DFT results

- monoclinic Y2RhSb (yttrium rhodium antimonide) (space group P21/m): DFT-r2SCAN occupation n_4d per Y atom 2.0, band center ε_4d − EF of occupied Y states -2.17 eV, occupation n_4d per Rh atom 8.5, band center ε_4d − EF of occupied Rh states -2.20 eV, occupation n_5s per Sb atom 1.5, band center ε_5s − EF of occupied Sb states -9.84 eV
- tetragonal Ba-Mg-Tl compound BaMg6Tl2 (space group P4/mmm): DFT-r2SCAN occupation n_5p per Ba atom 6.0, band center ε_5p − EF of occupied Ba states -13.99 eV, occupation n_6s per Tl atom 1.7, band center ε_6s − EF of occupied Tl states -6.68 eV, occupation n_6p per Tl atom 3.3, band center ε_6p − EF of occupied Tl states -1.67 eV
- Ta(NH3)3F5 (space group P21/c): r²SCAN+rVV10 occupation n_2p per F atom 5.6, VBM-referenced center of mass of the occupied F 2p partial DOS -2.31 eV
- rhombohedral Ge1 Te1 (space group R-3m): r²SCAN+rVV10 occupation n_4s per Ge atom 1.7, band center ε_4s − EF of occupied Ge states -8.55 eV, occupation n_4p per Ge atom 2.4, occupation n_5s per Te atom 1.8, band center ε_5s − EF of occupied Te states -11.99 eV, occupation n_5p per Te atom 4.1